{"formula": "Cu2ZnSiSe2S2", "sg": "P1", "case": "temperature: 600, bands: hse06, carriers: holes, doping: 19", "xc": "r²SCAN's bands fitted to HSE06's (with spin-orbit coupling)", "Eg used (HSE06+SOC) [eV]": 2.39}
{"formula": "MgZnSi2P4", "sg": "I-4", "xc": "r²SCAN's bands fitted to HSE06's (with spin-orbit coupling)", "Eg used (HSE06+SOC) [eV]": 2.01}
{"formula": "MgZn3O4", "sg": "Cm", "xc": "r²SCAN's bands fitted to HSE06's (with spin-orbit coupling)", "Eg used (HSE06+SOC) [eV]": 3.07}
{"formula": "Ag2Ga2Te3S", "sg": "C2", "xc": "r²SCAN's bands fitted to HSE06's (with spin-orbit coupling)", "Eg used (HSE06+SOC) [eV]": 1.32}
{"formula": "Li2SiSe3", "sg": "Cmc21", "xc": "r²SCAN's bands fitted to HSE06's (with spin-orbit coupling)", "Eg used (HSE06+SOC) [eV]": 3.22}
{"formula": "AgZnInTe3", "sg": "C222", "case": "temperature: 900, bands: hse06, carriers: electrons, doping: 19", "xc": "r²SCAN's bands fitted to HSE06's (with spin-orbit coupling)", "Eg used (HSE06+SOC) [eV]": 0.75}
{"formula": "ZnBeO2", "sg": "I-42d", "xc": "r²SCAN's bands fitted to HSE06's (with spin-orbit coupling)", "Eg used (HSE06+SOC) [eV]": 4.60}
{"formula": "Mg2CdS3", "sg": "Cmc21", "case": "temperature: 600, bands: hse06, carriers: electrons, doping: 19", "xc": "r²SCAN's bands fitted to HSE06's (with spin-orbit coupling)", "Eg used (HSE06+SOC) [eV]": 3.72}